Calculated properties

Crystal  Space group  Case  Method  Remark  Result
gas-phase dissociative ionization e⁻ + Nb(NtBu)(OH)3 → Nb(NtBu)(OH)2 + OH⁺ + 2 e⁻  -  -  ωB97M-V//ωB97X-D3(BJ)  not checked against measurements  thermochemical threshold energy at 0 K 17.98 eV
zinc blende Al$_{0.83}$Sc$_{0.17}$N doped with 8.33% La on the cation sites  -  zero external stress, random alloy modelled by one Al$_{36}$Sc$_8$La$_4$N$_{48}$ SQS  HSE06 on r²SCAN+rVV10 geometries  not checked against measurements  highest filled level relative to the wurtzite phase's (aligned at the anions) -0.14 eV; lowest empty level relative to the wurtzite phase's (aligned at the anions) -0.18 eV
Cr–Zn pair (neutral atoms, isolated)  -  lowest-energy spin-unrestricted solution found  scalar-relativistic Hartree-Fock  unlike r2SCAN's  net number of unpaired spins (0.5 Å apart) 4; net number of unpaired spins (0.6 Å apart) 4; net number of unpaired spins (1 Å apart) 4; net number of unpaired spins (1.1 Å apart) 6; net number of unpaired spins (1.2 Å apart) 6; net number of unpaired spins (1.3 Å apart) 6
gas-phase dissociative ionization e⁻ + Al(iBu)2 → Al(iBu) + iBu⁺ (rearranged) + 2 e⁻  -  -  B2GP-PLYP-D3(BJ)//ωB97X-D3(BJ)  not checked against measurements  thermochemical threshold energy at 0 K 8.24 eV
gas-phase reaction SnF4 + H2S → SnF3(SH) + HF  -  -  r²SCAN-D4//PBE0-D3(BJ)  not checked against measurements  reaction enthalpy at 298 K -23.1 kJ/mol
W$_5$Si$_3$ (pentatungsten trisilicide)  I4/mcm  silicon-site carbon (C$_{\mathrm{Si}}$), silicon site, Wyckoff 4a  LAK + defect scattering theory  not checked against measurements; may not be converged with the cell's size; spin-orbit coupling would change it  residual resistivity in the dilute limit (averaged over directions) 39.9 μΩ cm per at.%
amorphous oxide with a metal composition of In:Ga:Zn = 5:1:6  -  O atom (bonded to 1 In and 3 Zn; 3.37 Å from the defect) at interstitial H (charge -1; as a hydroxyl; nearest metals In at 2.6 Å, In at 2.7 Å, In at 2.7 Å, Zn at 2.8 Å and Ga at 2.9 Å)  r2SCAN  not checked against measurements; a learned potential made the glass; metals trap two of the electrons, and in HSE06 such forms are almost never as stable as charge +1; includes a lasting rearrangement of the glass; without the cell's charged background, about 0.2 eV higher per unit of positive charge; with the core hole its sign may differ  initial-state O 1s binding-energy shift (relative to its element's mean in the defect-free film) -0.07 eV; initial-state O 1s binding-energy shift (relative to the same atom without the defect) -0.02 eV
wurtzite ZnO  P63mc  N on O's site, charge 0, spin 1/2, about Cs symmetry, nucleus: O with 4 Zn at 1.97 to 1.99 Å, 3.16 Å from the atom with the most spin, mean of 2 alike  r²SCAN on HSE06 geometries  its structure isn't quite that of the measured centre  quadrupole coupling eQVzz/h of ¹⁷O -0.31 MHz; net spin on the atom (in its Voronoi cell) 0.031 electrons
N$_2$ bound to the Si-terminated (210) face of TiSi (unit cell with b < c < a)  -  -  RPBE//rev-vdW-DF2  the same calculation in rev-vdW-DF2 missed its lab check on binding energies  harmonic free energy of adsorption at 10 Pa (200 °C) 0.78 eV; harmonic free energy of adsorption at 10 Pa (300 °C) 0.99 eV; harmonic free energy of adsorption at 10 Pa (400 °C) 1.20 eV
AlPd  P2$_1$3  single-crystalline, (110) top surface, in-plane current with I ⟂ [001], specularity parameter p = 0 at all surfaces  r²SCAN + a Boltzmann size-effect model  not checked against measurements; its bulk resistivity comes from a calculation that missed its lab check; leaves out conduction by topological surface states  thin-film resistivity at 295 K (5 nm thick) 25.2 μΩ cm; thin-film resistivity at 295 K (10 nm thick) 19.5 μΩ cm; thin-film resistivity at 295 K (20 nm thick) 16.3 μΩ cm
amorphous In-Ga-Zn oxide (In:Ga:Zn = 5:1:3)  -  In atom (with a share of the trapped electrons; neighbours O at 2.14, 2.18 and 2.20 Å; nearest metal In at 2.84 Å; 4.04 Å from the defect) at interstitial H (charge -1; as a hydroxyl; nearest metals Zn at 2.5 Å, Zn at 2.6 Å, Zn at 2.6 Å, In at 2.9 Å and In at 2.9 Å)  r2SCAN  such values missed their lab check, which had only other elements; a learned potential made the glass; metals trap two of the electrons, and in HSE06 such forms are almost never as stable as charge +1; includes a lasting rearrangement of the glass  quadrupole coupling C_Q of ¹¹⁵In 319 MHz; field-gradient asymmetry η 0.54
3C-silicon carbide  F-43m  carbon-site gold (Au$_{\mathrm{C}}$)  r²SCAN with HSE06 band edges  spin-orbit coupling matters here, and is left out; less sure for a partly filled d or f shell  transition level above valence band (+2/+1) 1.76 eV; transition level below conduction band (+2/+1) 0.47 eV
Si3N4  P63/m  β-Si3N4-type structure, in shear on (01-10) along [2-1-10], other stresses relaxed  PBEsol  not checked against measurements  engineering shear strain at the peak stress 17.5 %
amorphous oxide with a metal composition of In:Ga:Zn = 2:1:1  -  O atom (bonded to 2 In and 2 Zn; 2.68 Å from the defect) at an O vacancy (charge 0; the missing O was bonded to 2 In, 1 Ga and 1 Zn; nearest metals Zn at 1.4 Å, In at 2.3 Å, In at 2.4 Å, Ga at 2.4 Å and Zn at 3.5 Å)  HSE06 on r²SCAN geometries  such values missed their lab check; a learned potential made the glass; it may ionize in a larger cell  quadrupole coupling C_Q of ¹⁷O 2.06 MHz
PtSc$_2$  Pnma  r2SCAN-relaxed structure, b < a < c  r2SCAN  -  ballistic conductance per area (across the (111) plane) 0.372 ×10¹⁵ S/m²
low-density a-InGaZnO$_4$ model with ρ = 5.53 g·cm⁻³  -  O atom (bonded to 2 In, 1 Ga and 1 Zn; to 3 In without the defect; 3.66 Å from the defect) at interstitial H (charge -1; as a hydroxyl; nearest metals Ga at 2.3 Å, Zn at 2.6 Å, In at 2.8 Å, In at 2.8 Å and Zn at 2.9 Å)  HSE06 on r²SCAN geometries  such values missed their lab check; a learned potential made the glass; it may ionize in a larger cell; metals trap two of the electrons, and in HSE06 such forms are almost never as stable as charge +1; includes a lasting rearrangement of the glass; the sign means little, as η is near 1  quadrupole coupling C_Q of ¹⁷O -1.97 MHz
the reaction Ru(CH3)Cp(CO)2* → Ru(CH2)Cp(CO)2* + H* on Ru(0001)  -  -  optB88-vdW//rev-vdW-DF2  the same calculation in rev-vdW-DF2 missed its lab check; it probably has a faster way to split  activation barrier from the adsorbed reactant 0.40 eV; energy of the transition state relative to the gas-phase reactant -2.24 eV
elementary step SiHCl* + * → SiH* + Cl* on Mo$_5$Si$_3$(110) with Si termination  -  -  harmonic transition-state theory on optB88-vdW//rev-vdW-DF2  the same calculation in rev-vdW-DF2 missed its lab check on barriers  log10 of the forward rate constant in s⁻¹ (200 °C) 4.0; log10 of the forward rate constant in s⁻¹ (300 °C) 5.5; log10 of the forward rate constant in s⁻¹ (400 °C) 6.6; log10 of the backward rate constant in s⁻¹ (300 °C, per site at unit coverages) 3.0
surface reaction TiI4(ads) → TiI3(ads) + I(ads) on C49-TiSi2(021) with Si termination (lattice parameters a < c < b)  -  -  harmonic transition-state theory on r²SCAN+rVV10//rev-vdW-DF2  the same calculation in rev-vdW-DF2 missed its lab check on barriers; the saddle has no imaginary mode on a rigid slab; the surface itself rearranges; it probably has a faster way to split  log10 of the backward rate constant in s⁻¹ (300 °C, per site at unit coverages) 6.2; log10 of the reaction probability per collision from the gas (300 °C) 0.0
otherwise clean Si(001)-2×1 with rebonded SB steps  -  reaction H* + H* → H2(g) (recombinative desorption) at two neighbouring rebonded atoms at a step's foot (Si-H and Si-H), 4.73 nm² cell  r²SCAN+rVV10  a structure isn't fully relaxed; other bonds change too; the steps were kept buckled, though a level form with spins is lower in some methods  zero-point correction to the reaction energy (to the separated products) -0.17 eV
SiF$_3$–OSi(OH)$_3$ + H2O (aqueous Si–O cleavage assisted by HF, SiO$_2$ cluster model)  -  plus 3 explicit H2O, etchant conc. 1 M, proceeding associatively  ωB97M-V/SMD//B3LYP-D4  this method missed its lab check; the change with temperature is unreliable  Gibbs energy barrier at 80 °C (largest rise from the reactants or any minimum reached first, even off the path) 54.9 kJ/mol; log10 of the Eyring rate per bond in s⁻¹ (80 °C, 1 mol/L of etchant) 4.7
amorphous oxide with a metal composition of In:Ga:Zn = 4:2:3  -  Zn atom (bonded to 4 O; 3.48 Å from the defect) at an O vacancy holding two H (charge +2; as one H on metal and a hydroxyl; the missing O was bonded to 3 In and 1 Zn; nearest metals In at 2.0 Å, Zn at 2.1 Å, In at 2.3 Å, In at 2.7 Å and Ga at 3.1 Å)  r2SCAN  not checked against measurements; a learned potential made the glass; without the cell's charged background, about 0.2 eV higher per unit of positive charge; with the core hole its sign may differ  initial-state Zn 1s binding-energy shift (relative to its element's mean in the defect-free film) -0.04 eV; initial-state Zn 1s binding-energy shift (relative to the same atom without the defect) -0.06 eV
gaseous Ta(NMe2)3  -  -  PBE0-D3(BJ)  -  Ta-N distance (centre to ligand) 1.946 Å; intrinsic atomic orbital charge on the central Ta 0.71 e; Bader charge on the central Ta 1.61 e
gas-phase electron-impact dissociative ionization e + BClI$_2$ → BClI⁺ + I + 2e  -  -  ωB97M-V//ωB97X-D3(BJ)  not checked against measurements  thermochemical threshold energy at 0 K 10.29 eV
α-cristobalite SiO2(101) with 4.9 single silanols per nm²  -  band of the Si-O stretch of OH bonded to Si (mixed with the motion of the slab's own bonds; the lower in wavenumber of 2 such; one mode per cell) at the reacting site after the step O-H* + SiMe2(NMe2)2 → O-SiMe(NMe2)2* + CH4, 1.6 nm² cell  r²SCAN+rVV10  not checked against measurements; the product may have lower forms  infrared intensity (per cell, field normal to the surface) 46 km/mol
step SiH$_4$* + Cl* → SiH$_3$* + HCl* on TaSi$_2$(10-12) with Si termination  -  -  RPBE//rev-vdW-DF2  only an estimate, as no saddle converged  activation barrier from the separately adsorbed reactants 1.56 eV
HfCp2Me2 adsorbed on Co(0001), with a full layer of H in fcc hollows  -  molecular adsorption, coverage 1.19 nm⁻²  r²SCAN+rVV10  -  net Bader charge on the adsorbate -0.02 e; work function change on adsorption 0.07 eV; magnitude of the adsorbate's Hirshfeld spin moment 0.00 μB
vapor-phase conversion of In(CH$_3$)$_3$ and SiH(CH$_3$)$_3$ into InH(CH$_3$)$_2$ and Si(CH$_3$)$_4$ by exchange of ligands  -  -  ωB97X-D3(BJ)  -  reaction entropy at 298 K and 1 bar -26.1 J/(mol K); zero-point contribution to the reaction enthalpy -1.8 kJ/mol
interstitial O at the (211) twin boundary in C11b MoSi2  -  most stable interstitial site, one solute atom per 0.85 nm²  r2SCAN  not checked against measurements  segregation energy from an interstitial site in bulk MoSi2 (negative if bound) -2.21 eV
capacitor at V = 0 (film: wurtzite Ga$_{0.67}$Sc$_{0.33}$N (0001), both electrodes: NbN (111) with Nb termination)  -  8 cation layers thick, ordered alloy with minority cations in zigzag chains, rock-salt NbN strained to match the film, abrupt interfaces, single domain  RPBE on r²SCAN+rVV10 geometries  the same calculation in HSE06 missed its lab check; the electrode is strained by up to 6.2%  electron barrier (interface that the polarization points away from) 1.08 eV; electron barrier (interface that the polarization points toward) 0.91 eV; hole barrier (interface that the polarization points away from) 2.12 eV; hole barrier (interface that the polarization points toward) 2.28 eV
alpha-Al2O3  R-3c  Si on Al's site next to a vacancy of O, charge 0, spin 1/2, about C1 symmetry  DD-PBE0 on HSE06 geometries  this charge is never the stable one  net spin on all the Al atoms 0.42 electrons; net spin on all the O atoms 0.33 electrons; net spin on all the Si atoms 0.25 electrons
clean germanium (001) surface with a 2×1 reconstruction  -  reaction PH3(g) → PH2* + H* (dissociative adsorption) at the two atoms of one dimer (bare Ge and bare Ge), A = 2.56 nm² per surface cell  rev-vdW-DF2//r²SCAN+rVV10  r2SCAN+rVV10 missed its lab check on barriers  activation barrier (from the adsorbed state) 0.88 eV; transition-state energy (relative to the separated reactants) 0.06 eV; reverse barrier 1.26 eV